DFT results

| Crystal | Symmetry | Theory | Energy of formation ΔE_f from a machine-learned interatomic potential [eV per atom] | MLIP energy relative to the mixture or to the other trial [meV atom⁻¹] | ML-potential pressure P at the DFT lattice parameters [GPa] |
|---|---|---|---|---|---|
| SrRu2Sb2 | I4/mmm, no. 139 | the learned potential PET-MAD (at r²SCAN's structures) | -0.496 | 52 | 0.3 |